Relaxed structures from a DFT study of atomic H adsorbed on Co/Si-terminated CoSi(100) precovered with 6.8 CH3 per nm²

They can include metastable forms and reference structures, such as a clean host or a free molecule. Learned potentials proposed many of the starting structures, and made any amorphous part.

A slab (C8Co48H25Si48), relaxed in rev-vdW-DF2 with the first 48 atoms held:
129
Lattice="12.4992 0 0 -3.1248 9.3744 0 0 0 22.5" pbc="T T F"
Co 0 2.219 6
Co 6.25 2.219 6
Co 3.125 5.344 6
Co 9.374 5.344 6
Co 0 8.469 6
Co 6.25 8.469 6
Si 0.983 0 6.055
Si 7.232 0 6.055
Si 4.107 3.125 6.055
Si 10.357 3.125 6.055
Si 0.983 6.25 6.055
Si 7.232 6.25 6.055
Si 4.687 0.58 6.874
Si 10.937 0.58 6.874
Co 2.468 1.562 6.929
Co 8.718 1.562 6.929
Si 1.562 3.704 6.874
Si 7.812 3.704 6.874
Co -0.657 4.687 6.929
Co 5.593 4.687 6.929
Si -1.562 6.829 6.874
Si 4.687 6.829 6.874
Co 2.468 7.812 6.929
Co 8.718 7.812 6.929
Co 4.687 2.468 8.21
Co 10.937 2.468 8.21
Co 1.562 5.593 8.21
Co 7.812 5.593 8.21
Co -1.562 8.718 8.21
Co 4.687 8.718 8.21
Si 0.58 1.562 8.264
Si 6.829 1.562 8.264
Si 3.704 4.687 8.264
Si 9.954 4.687 8.264
Si 0.58 7.812 8.264
Si 6.829 7.812 8.264
Co 5.344 0 9.139
Co 11.594 0 9.139
Si 3.125 0.983 9.084
Si 9.374 0.983 9.084
Co 2.219 3.125 9.139
Co 8.469 3.125 9.139
Si 0 4.107 9.084
Si 6.25 4.107 9.084
Co -0.906 6.25 9.139
Co 5.344 6.25 9.139
Si 3.125 7.232 9.084
Si 9.374 7.232 9.084
Co 0.002 2.221 10.432
Co 6.268 2.224 10.428
Co 3.143 5.339 10.408
Co 9.39 5.341 10.408
Co 0.022 8.498 10.409
Co 6.271 8.498 10.409
Si 0.982 0.017 10.484
Si 7.231 0.018 10.486
Si 4.107 3.093 10.514
Si 10.351 3.095 10.522
Si 0.984 6.248 10.464
Si 7.232 6.245 10.461
Si 4.705 0.564 11.342
Si 10.957 0.561 11.338
Si 1.574 3.677 11.312
Si 7.824 3.674 11.318
Co -0.636 4.624 11.349
Co 5.613 4.623 11.349
Si -1.532 6.804 11.289
Si 4.705 6.794 11.292
Co 2.478 7.774 11.326
Co 8.732 7.763 11.325
Co 2.487 1.538 11.384
Co 8.734 1.543 11.415
Co 1.588 5.607 12.527
Co 7.828 5.597 12.528
Co -1.541 8.707 12.526
Co 4.706 8.698 12.524
Co 4.737 2.463 12.637
Co 10.984 2.458 12.672
Si 9.945 4.745 12.717
Si 6.815 7.797 12.746
Si 3.698 4.679 12.757
Si 0.565 7.835 12.761
Si 0.625 1.537 12.879
Si 6.869 1.561 12.886
Co -0.886 6.18 13.392
Co 5.351 6.173 13.393
Co 2.272 9.296 13.41
Co 8.516 9.274 13.39
Co 2.28 3.072 13.485
Co 8.55 3.128 13.537
Si 3.24 7.152 13.549
Si 0.151 4.056 13.589
Si 6.374 4.058 13.607
Si 9.509 7.167 13.563
Si 9.469 0.794 13.676
Si 3.254 0.913 13.753
H 10.065 2.644 14.01
H 5.265 5.943 15.141
C -0.475 4.864 15.225
C 5.745 4.888 15.232
H -0.929 5.929 15.156
C 2.632 7.88 15.233
C 8.87 7.875 15.24
H 2.277 8.976 15.211
H 8.509 8.968 15.201
C 2.456 3.516 15.425
C 2.758 0.411 15.546
C 9.022 0.479 15.516
C 8.614 3.626 15.49
H 2.464 4.602 15.608
H 8.611 4.717 15.631
H -0.28 8.693 15.649
H -1.264 4.287 15.722
H 4.962 4.308 15.734
H 1.795 7.325 15.678
H 8.029 7.316 15.672
H 5.977 8.77 15.695
H 1.725 0.71 15.773
H 7.999 0.803 15.753
H 3.399 3.089 15.791
H 9.527 3.22 15.946
H 0.381 4.998 15.897
H 6.588 5.059 15.911
H 3.491 7.907 15.92
H 9.716 7.913 15.943
H 1.633 3.066 16.002
H 7.756 3.189 16.024
H 9.724 1.004 16.182
H 3.431 0.895 16.271

A slab (C8Co48H25Si48), relaxed in rev-vdW-DF2 with the first 48 atoms held:
129
Lattice="12.4992 0 0 -3.1248 9.3744 0 0 0 22.5" pbc="T T F"
Co 0 2.219 6
Co 6.25 2.219 6
Co 3.125 5.344 6
Co 9.374 5.344 6
Co 0 8.469 6
Co 6.25 8.469 6
Si 0.983 0 6.055
Si 7.232 0 6.055
Si 4.107 3.125 6.055
Si 10.357 3.125 6.055
Si 0.983 6.25 6.055
Si 7.232 6.25 6.055
Si 4.687 0.58 6.874
Si 10.937 0.58 6.874
Co 2.468 1.562 6.929
Co 8.718 1.562 6.929
Si 1.562 3.704 6.874
Si 7.812 3.704 6.874
Co -0.657 4.687 6.929
Co 5.593 4.687 6.929
Si -1.562 6.829 6.874
Si 4.687 6.829 6.874
Co 2.468 7.812 6.929
Co 8.718 7.812 6.929
Co 4.687 2.468 8.21
Co 10.937 2.468 8.21
Co 1.562 5.593 8.21
Co 7.812 5.593 8.21
Co -1.562 8.718 8.21
Co 4.687 8.718 8.21
Si 0.58 1.562 8.264
Si 6.829 1.562 8.264
Si 3.704 4.687 8.264
Si 9.954 4.687 8.264
Si 0.58 7.812 8.264
Si 6.829 7.812 8.264
Co 5.344 0 9.139
Co 11.594 0 9.139
Si 3.125 0.983 9.084
Si 9.374 0.983 9.084
Co 2.219 3.125 9.139
Co 8.469 3.125 9.139
Si 0 4.107 9.084
Si 6.25 4.107 9.084
Co -0.906 6.25 9.139
Co 5.344 6.25 9.139
Si 3.125 7.232 9.084
Si 9.374 7.232 9.084
Co 0.021 2.22 10.406
Co 6.27 2.219 10.413
Co 3.141 5.371 10.408
Co 9.391 5.365 10.409
Co 0.018 8.473 10.427
Co 6.26 8.472 10.429
Si 4.109 3.124 10.468
Si 10.356 3.121 10.466
Si 0.979 6.266 10.482
Si 7.232 6.261 10.481
Si -2.139 9.348 10.508
Si 4.104 9.344 10.527
Si 4.701 0.555 11.312
Si 10.956 0.556 11.31
Co 2.488 1.503 11.346
Si 1.585 3.67 11.297
Si 7.832 3.672 11.299
Co -0.649 4.647 11.329
Co 5.59 4.66 11.35
Si -1.549 6.81 11.341
Si 4.702 6.816 11.331
Co 8.737 1.49 11.363
Co 2.495 7.786 11.386
Co 8.749 7.787 11.355
Co 4.714 2.476 12.53
Co 10.967 2.482 12.524
Co 1.569 5.58 12.524
Co 7.818 5.589 12.534
Co -1.523 8.712 12.628
Co 4.749 8.682 12.679
Si 0.58 1.561 12.761
Si 6.828 1.552 12.774
Si 3.683 4.709 12.764
Si 9.929 4.715 12.757
Si 6.927 7.798 12.842
Si 0.595 7.804 12.863
Co 2.242 3.054 13.397
Co 8.49 3.054 13.389
Co -0.866 6.162 13.411
Co 5.371 6.229 13.445
Co 2.267 9.316 13.479
Co 8.539 9.316 13.48
Si 3.264 0.93 13.593
Si 9.542 0.94 13.604
Si 0.121 4.024 13.555
Si 6.367 4.028 13.551
Si 3.103 7.113 13.728
Si 9.491 7.167 13.769
H 4.992 7.648 14.106
C 2.661 1.743 15.234
C 8.93 1.762 15.238
H 2.197 2.803 15.163
H 8.456 2.818 15.154
C -0.503 4.743 15.235
C 5.748 4.701 15.246
H -0.864 5.837 15.211
H 5.396 5.79 15.249
C 5.601 0.381 15.417
C 11.829 0.355 15.434
H 11.846 1.442 15.612
H 5.61 1.466 15.603
H 9.088 5.543 15.645
C 2.739 6.645 15.554
C 9.008 6.636 15.557
H 1.881 1.163 15.742
H 4.907 4.129 15.66
H -1.34 4.182 15.674
H 2.837 5.555 15.673
H 8.156 1.183 15.757
H 1.715 6.942 15.823
H 7.976 6.938 15.792
H -2.851 9.301 15.799
H 3.427 9.331 15.769
H 3.525 1.885 15.895
H 9.793 1.923 15.897
H 6.598 4.71 15.945
H 0.351 4.775 15.928
H 1.663 9.301 16.004
H 7.882 9.286 16.017
H 3.441 7.147 16.237
H 9.685 7.106 16.288

A slab (C8Co48H25Si48), relaxed in rev-vdW-DF2 with the first 48 atoms held:
129
Lattice="12.4992 0 0 -3.1248 9.3744 0 0 0 22.5" pbc="T T F"
Co 0 2.219 6
Co 6.25 2.219 6
Co 3.125 5.344 6
Co 9.374 5.344 6
Co 0 8.469 6
Co 6.25 8.469 6
Si 0.983 0 6.055
Si 7.232 0 6.055
Si 4.107 3.125 6.055
Si 10.357 3.125 6.055
Si 0.983 6.25 6.055
Si 7.232 6.25 6.055
Si 4.687 0.58 6.874
Si 10.937 0.58 6.874
Co 2.468 1.562 6.929
Co 8.718 1.562 6.929
Si 1.562 3.704 6.874
Si 7.812 3.704 6.874
Co -0.657 4.687 6.929
Co 5.593 4.687 6.929
Si -1.562 6.829 6.874
Si 4.687 6.829 6.874
Co 2.468 7.812 6.929
Co 8.718 7.812 6.929
Co 4.687 2.468 8.21
Co 10.937 2.468 8.21
Co 1.562 5.593 8.21
Co 7.812 5.593 8.21
Co -1.562 8.718 8.21
Co 4.687 8.718 8.21
Si 0.58 1.562 8.264
Si 6.829 1.562 8.264
Si 3.704 4.687 8.264
Si 9.954 4.687 8.264
Si 0.58 7.812 8.264
Si 6.829 7.812 8.264
Co 5.344 0 9.139
Co 11.594 0 9.139
Si 3.125 0.983 9.084
Si 9.374 0.983 9.084
Co 2.219 3.125 9.139
Co 8.469 3.125 9.139
Si 0 4.107 9.084
Si 6.25 4.107 9.084
Co -0.906 6.25 9.139
Co 5.344 6.25 9.139
Si 3.125 7.232 9.084
Si 9.374 7.232 9.084
Co 0.008 2.214 10.42
Co 6.274 2.216 10.411
Co 3.144 5.368 10.407
Co 9.39 5.374 10.409
Co 0.017 8.478 10.422
Co 6.266 8.473 10.423
Si 4.109 3.119 10.466
Si 10.355 3.117 10.476
Si 0.982 6.264 10.481
Si 7.228 6.266 10.48
Si 4.107 9.342 10.511
Si -2.144 9.352 10.517
Si 10.95 0.547 11.317
Si 4.703 0.553 11.315
Co 2.495 1.504 11.35
Si 1.582 3.673 11.296
Si 7.84 3.665 11.3
Co -0.654 4.647 11.332
Co 5.602 4.642 11.327
Si -1.531 6.832 11.325
Si 4.7 6.804 11.339
Co 8.74 1.495 11.359
Co 2.485 7.787 11.375
Co 8.74 7.784 11.386
Co 4.727 2.48 12.531
Co 1.581 5.588 12.523
Co 7.81 5.575 12.524
Co 10.972 2.471 12.563
Co -1.508 8.716 12.636
Co 4.73 8.694 12.624
Si 9.919 4.817 12.716
Si 0.591 1.55 12.773
Si 6.836 1.55 12.753
Si 3.684 4.71 12.758
Si 0.626 7.805 12.878
Si 6.866 7.785 12.87
Co 2.244 3.054 13.392
Co 8.532 3.066 13.415
Co -0.86 6.174 13.4
Co 5.389 6.157 13.409
Si 0.138 4.037 13.547
Si 6.368 4.017 13.548
Co 2.287 9.322 13.487
Co 8.527 9.322 13.482
Si 3.278 0.935 13.598
Si 9.5 0.859 13.598
H 10.18 3.192 13.78
Si 3.242 7.157 13.751
Si 9.512 7.191 13.768
C 8.851 1.618 15.245
C 2.676 1.761 15.234
H 8.338 2.653 15.169
H 2.194 2.814 15.152
C 5.761 4.741 15.232
C -0.488 4.781 15.219
H 5.402 5.837 15.203
H -0.83 5.883 15.194
C 5.551 0.361 15.437
C 11.822 0.41 15.422
C 2.761 6.644 15.545
H 5.591 1.445 15.625
H 11.801 1.497 15.598
H 2.833 5.549 15.636
C 9.012 6.677 15.554
H 8.08 0.995 15.713
H -1.327 4.236 15.675
H 4.925 4.185 15.679
H 9.104 5.585 15.657
H 0.284 0.016 15.781
H 1.907 1.18 15.757
H 1.735 6.956 15.787
H 7.976 6.97 15.779
H 3.35 9.28 15.818
H 9.682 1.789 15.939
H 3.54 1.927 15.889
H 0.372 4.81 15.905
H 6.619 4.778 15.92
H 1.582 9.307 15.999
H 7.897 9.314 16.012
H 3.449 7.109 16.267
H 9.68 7.165 16.281

A slab (C8Co48H25Si48), relaxed in rev-vdW-DF2 with the first 48 atoms held:
129
Lattice="12.4992 0 0 -3.1248 9.3744 0 0 0 22.5" pbc="T T F"
Co 0 2.219 6
Co 6.25 2.219 6
Co 3.125 5.344 6
Co 9.374 5.344 6
Co 0 8.469 6
Co 6.25 8.469 6
Si 0.983 0 6.055
Si 7.232 0 6.055
Si 4.107 3.125 6.055
Si 10.357 3.125 6.055
Si 0.983 6.25 6.055
Si 7.232 6.25 6.055
Si 4.687 0.58 6.874
Si 10.937 0.58 6.874
Co 2.468 1.562 6.929
Co 8.718 1.562 6.929
Si 1.562 3.704 6.874
Si 7.812 3.704 6.874
Co -0.657 4.687 6.929
Co 5.593 4.687 6.929
Si -1.562 6.829 6.874
Si 4.687 6.829 6.874
Co 2.468 7.812 6.929
Co 8.718 7.812 6.929
Co 4.687 2.468 8.21
Co 10.937 2.468 8.21
Co 1.562 5.593 8.21
Co 7.812 5.593 8.21
Co -1.562 8.718 8.21
Co 4.687 8.718 8.21
Si 0.58 1.562 8.264
Si 6.829 1.562 8.264
Si 3.704 4.687 8.264
Si 9.954 4.687 8.264
Si 0.58 7.812 8.264
Si 6.829 7.812 8.264
Co 5.344 0 9.139
Co 11.594 0 9.139
Si 3.125 0.983 9.084
Si 9.374 0.983 9.084
Co 2.219 3.125 9.139
Co 8.469 3.125 9.139
Si 0 4.107 9.084
Si 6.25 4.107 9.084
Co -0.906 6.25 9.139
Co 5.344 6.25 9.139
Si 3.125 7.232 9.084
Si 9.374 7.232 9.084
Co 0.011 2.239 10.412
Co 6.273 2.221 10.413
Co 3.128 5.365 10.416
Co 9.404 5.357 10.42
Co 0.022 8.466 10.416
Co 6.252 8.465 10.418
Si 4.111 3.131 10.465
Si 10.354 3.131 10.497
Si 0.972 6.242 10.514
Si 7.237 6.243 10.487
Si 4.1 9.348 10.503
Si -2.137 9.366 10.47
Si 4.708 0.555 11.304
Si 10.943 0.553 11.289
Co 2.506 1.516 11.312
Co 8.735 1.505 11.346
Si 1.571 3.69 11.317
Si 7.846 3.677 11.311
Co 5.62 4.64 11.331
Si -1.542 6.812 11.32
Si 4.69 6.796 11.335
Co -0.659 4.657 11.401
Co 2.479 7.778 11.374
Co 8.73 7.781 11.37
Co 4.715 2.482 12.527
Co -1.522 8.741 12.546
Co 10.969 2.43 12.576
Co 1.563 5.582 12.603
Co 7.872 5.594 12.56
Co 4.684 8.695 12.616
Si 0.618 1.583 12.714
Si 6.813 1.554 12.76
Si 3.69 4.721 12.775
Si 0.617 7.802 12.841
Si 6.815 7.802 12.776
Si 9.976 4.672 12.869
Co 11.588 0.007 13.426
Co 2.271 3.045 13.377
Co 8.482 3.037 13.41
Co 5.41 6.155 13.396
Co -0.872 6.222 13.491
Co 2.266 9.31 13.478
Si 3.264 0.915 13.564
Si 9.386 0.862 13.569
Si 6.382 4.024 13.559
Si 9.499 7.192 13.576
Si 0.144 4.05 13.728
Si 3.246 7.143 13.764
H 11.314 1.472 14.008
C 2.591 1.671 15.206
C 8.921 1.681 15.249
H 2.219 2.763 15.15
H 8.532 2.773 15.196
C 5.792 4.765 15.242
H 5.442 5.859 15.205
C 8.775 7.885 15.223
H 8.359 8.959 15.188
C 5.557 0.412 15.408
C -0.749 6.732 15.414
H 1.74 1.111 15.62
H 5.546 1.5 15.58
C -0.323 3.635 15.55
C 2.94 6.722 15.615
H 7.929 7.285 15.587
H -0.808 7.817 15.589
H -0.175 2.561 15.739
H 4.961 4.217 15.707
H 2.932 5.628 15.735
H 6.508 0.003 15.776
H 8.126 1.154 15.788
H 11.132 3.896 15.77
H 0.222 6.368 15.771
H 3.407 1.728 15.938
H 9.823 1.765 15.871
H 6.664 4.795 15.913
H -1.542 6.231 15.992
H 1.992 7.13 15.984
H 9.562 7.95 15.985
H 1.618 9.324 15.987
H 0.331 4.207 16.229
H 3.754 7.146 16.224

A slab (C8Co48H25Si48), relaxed in rev-vdW-DF2 with the first 48 atoms held:
129
Lattice="12.4992 0 0 -3.1248 9.3744 0 0 0 22.5" pbc="T T F"
Co 0 2.219 6
Co 6.25 2.219 6
Co 3.125 5.344 6
Co 9.374 5.344 6
Co 0 8.469 6
Co 6.25 8.469 6
Si 0.983 0 6.055
Si 7.232 0 6.055
Si 4.107 3.125 6.055
Si 10.357 3.125 6.055
Si 0.983 6.25 6.055
Si 7.232 6.25 6.055
Si 4.687 0.58 6.874
Si 10.937 0.58 6.874
Co 2.468 1.562 6.929
Co 8.718 1.562 6.929
Si 1.562 3.704 6.874
Si 7.812 3.704 6.874
Co -0.657 4.687 6.929
Co 5.593 4.687 6.929
Si -1.562 6.829 6.874
Si 4.687 6.829 6.874
Co 2.468 7.812 6.929
Co 8.718 7.812 6.929
Co 4.687 2.468 8.21
Co 10.937 2.468 8.21
Co 1.562 5.593 8.21
Co 7.812 5.593 8.21
Co -1.562 8.718 8.21
Co 4.687 8.718 8.21
Si 0.58 1.562 8.264
Si 6.829 1.562 8.264
Si 3.704 4.687 8.264
Si 9.954 4.687 8.264
Si 0.58 7.812 8.264
Si 6.829 7.812 8.264
Co 5.344 0 9.139
Co 11.594 0 9.139
Si 3.125 0.983 9.084
Si 9.374 0.983 9.084
Co 2.219 3.125 9.139
Co 8.469 3.125 9.139
Si 0 4.107 9.084
Si 6.25 4.107 9.084
Co -0.906 6.25 9.139
Co 5.344 6.25 9.139
Si 3.125 7.232 9.084
Si 9.374 7.232 9.084
Co 6.271 2.241 10.405
Co 0.021 2.255 10.412
Co 3.124 5.342 10.438
Co 9.394 5.344 10.431
Co 0.014 8.46 10.412
Co 6.267 8.466 10.406
Si 0.98 -0.001 10.463
Si 4.109 3.135 10.481
Si 10.359 3.145 10.488
Si 0.979 6.224 10.522
Si 7.232 6.221 10.507
Si 4.108 9.37 10.463
Si 4.712 0.541 11.29
Si 10.955 0.546 11.297
Co 2.48 1.513 11.322
Co 8.729 1.524 11.325
Si 1.595 3.683 11.338
Si 7.825 3.683 11.343
Si -1.558 6.815 11.306
Si 4.692 6.797 11.318
Co 8.733 7.75 11.348
Co -0.618 4.679 11.421
Co 5.62 4.659 11.359
Co 2.486 7.742 11.361
Co 4.711 2.444 12.522
Co 10.951 2.455 12.527
Co -1.553 8.736 12.53
Co 4.711 8.731 12.52
Co 7.843 5.585 12.627
Co 1.608 5.566 12.729
Si 0.564 7.835 12.748
Si 0.558 1.571 12.759
Si 6.814 1.58 12.759
Si 6.814 7.799 12.761
Si 3.795 4.622 12.857
Si 9.968 4.671 12.854
Co 2.274 3.024 13.397
Co 8.513 3.036 13.412
Co 2.234 9.299 13.391
Co 8.479 9.301 13.394
Co -0.879 6.231 13.48
Co 5.379 6.18 13.482
Si 3.252 0.905 13.555
Si 9.491 0.899 13.551
Si 3.267 7.192 13.625
Si 9.484 7.175 13.595
Si 0.11 3.98 13.691
Si 6.363 4.034 13.763
H 1.934 5.904 14.163
H 2.282 9.184 15.142
C 2.621 1.625 15.234
C 8.884 1.631 15.235
H 2.261 2.719 15.202
H 8.521 2.724 15.211
C 8.866 7.99 15.232
C 2.707 8.104 15.243
H 8.41 9.054 15.155
C 5.533 6.585 15.441
C -0.687 6.775 15.384
C -0.348 3.642 15.526
H 5.971 2.407 15.637
C 5.886 3.501 15.552
H 5.57 7.671 15.617
H -0.707 7.861 15.561
H 1.779 1.067 15.668
H 8.053 1.074 15.69
H -0.258 2.559 15.703
H 0.283 6.378 15.716
H 8.071 7.415 15.723
H 4.856 3.8 15.791
H 11.121 3.951 15.753
H 6.473 6.144 15.801
H 1.93 7.583 15.814
H 3.47 1.658 15.933
H 9.748 1.665 15.915
H 9.714 8.13 15.913
H 3.597 8.253 15.866
H 4.709 6.156 16.032
H -1.477 6.299 15.985
H 0.342 4.178 16.196
H 6.566 3.971 16.281

A slab (C8Co48H24Si48), relaxed in rev-vdW-DF2 with the first 48 atoms held:
128
Lattice="12.4992 0 0 -3.1248 9.3744 0 0 0 22.5" pbc="T T F"
Co 0 2.219 6
Co 6.25 2.219 6
Co 3.125 5.344 6
Co 9.374 5.344 6
Co 0 8.469 6
Co 6.25 8.469 6
Si 0.983 0 6.055
Si 7.232 0 6.055
Si 4.107 3.125 6.055
Si 10.357 3.125 6.055
Si 0.983 6.25 6.055
Si 7.232 6.25 6.055
Si 4.687 0.58 6.874
Si 10.937 0.58 6.874
Co 2.468 1.562 6.929
Co 8.718 1.562 6.929
Si 1.562 3.704 6.874
Si 7.812 3.704 6.874
Co -0.657 4.687 6.929
Co 5.593 4.687 6.929
Si -1.562 6.829 6.874
Si 4.687 6.829 6.874
Co 2.468 7.812 6.929
Co 8.718 7.812 6.929
Co 4.687 2.468 8.21
Co 10.937 2.468 8.21
Co 1.562 5.593 8.21
Co 7.812 5.593 8.21
Co -1.562 8.718 8.21
Co 4.687 8.718 8.21
Si 0.58 1.562 8.264
Si 6.829 1.562 8.264
Si 3.704 4.687 8.264
Si 9.954 4.687 8.264
Si 0.58 7.812 8.264
Si 6.829 7.812 8.264
Co 5.344 0 9.139
Co 11.594 0 9.139
Si 3.125 0.983 9.084
Si 9.374 0.983 9.084
Co 2.219 3.125 9.139
Co 8.469 3.125 9.139
Si 0 4.107 9.084
Si 6.25 4.107 9.084
Co -0.906 6.25 9.139
Co 5.344 6.25 9.139
Si 3.125 7.232 9.084
Si 9.374 7.232 9.084
Co 0.02 2.216 10.41
Co 6.27 2.216 10.41
Co 3.145 5.372 10.409
Co 9.394 5.372 10.409
Co 0.015 8.473 10.424
Co 6.265 8.473 10.424
Si 4.109 3.122 10.466
Si 10.358 3.122 10.466
Si 0.981 6.264 10.483
Si 7.231 6.264 10.484
Si -2.143 9.346 10.514
Si 4.106 9.346 10.514
Si 4.701 0.555 11.313
Si 10.95 0.555 11.313
Co 2.49 1.501 11.348
Co 8.74 1.501 11.348
Si 1.586 3.672 11.297
Si 7.836 3.672 11.297
Co -0.648 4.646 11.327
Co 5.602 4.646 11.327
Si -1.546 6.811 11.34
Si 4.704 6.81 11.341
Co 2.487 7.787 11.387
Co 8.736 7.787 11.387
Co 4.714 2.482 12.529
Co 10.964 2.482 12.529
Co 1.578 5.58 12.526
Co 7.827 5.581 12.526
Co -1.517 8.709 12.631
Co 4.732 8.709 12.631
Si 0.58 1.557 12.764
Si 6.83 1.557 12.764
Si 3.684 4.709 12.76
Si 9.934 4.709 12.76
Si 0.613 7.798 12.86
Si 6.862 7.799 12.861
Co 2.241 3.049 13.394
Co 8.491 3.049 13.394
Co -0.858 6.165 13.409
Co 5.392 6.165 13.41
Co 2.284 9.326 13.482
Co 8.534 9.326 13.482
Si 3.269 0.928 13.594
Si 9.518 0.928 13.594
Si 0.124 4.026 13.553
Si 6.374 4.026 13.553
Si 3.255 7.158 13.745
Si 9.504 7.158 13.745
C 2.683 1.759 15.234
C 8.933 1.758 15.235
H 2.209 2.815 15.159
H 8.461 2.815 15.159
C -0.5 4.754 15.231
C 5.748 4.753 15.231
H 5.39 5.848 15.207
H -0.856 5.851 15.207
C 5.619 0.418 15.412
C 11.873 0.417 15.413
C 2.747 6.677 15.54
C 8.997 6.674 15.539
H 5.632 1.504 15.593
H 11.888 1.502 15.594
H 9.079 5.582 15.65
H -1.341 4.199 15.67
H 4.909 4.196 15.669
H 2.83 5.585 15.653
H 1.916 1.182 15.763
H 8.165 1.182 15.763
H 1.713 6.98 15.759
H 7.964 6.977 15.76
H -2.805 9.361 15.769
H 3.44 9.363 15.77
H 3.556 1.916 15.879
H 9.806 1.914 15.881
H 0.354 4.782 15.924
H 6.602 4.782 15.924
H 1.674 9.344 15.995
H 7.928 9.344 15.996
H 3.418 7.166 16.263
H 9.67 7.161 16.262
